DFT results

formula; symmetry; case; functional; result
Ho3IrB7; Cmcm, No. 63; -; r2SCAN meta-GGA; E_form -0.71 eV/atom
CdC2O4; P21/c, No. 14; -; r2SCAN meta-GGA; "κ_lat along the a axis at 300 K from the phonon Boltzmann equation in r2SCAN 2.79 W m-1 K-1; κL along b at 300 K (r2SCAN, phonon BTE) 2.26 W m-1 K-1; r2SCAN BTE lattice thermal conductivity along c at 300 K 3.54 W m-1 K-1; phonon MFP at 50% of cumulative κL at 300 K from the Boltzmann transport equation with r2SCAN 19.4 nm; isotropic average of the lattice thermal conductivity tensor at 300 K without isotopic disorder (phonon Boltzmann equation, r2SCAN meta-GGA) 3.53 W m-1 K-1; four-phonon contribution to the total scattering rate of heat-carrying phonons at 300 K (BTE, r2SCAN) 16.4 %"
Ti3Ni4P4; Pm; (11-1) surface, no spin; r2SCAN meta-GGA; specific surface energy 1.80 J/m²
KMnCl3; Pnma, No. 62; (011) surface plane; r²SCAN+rVV10; specific surface energy 0.35 J/m²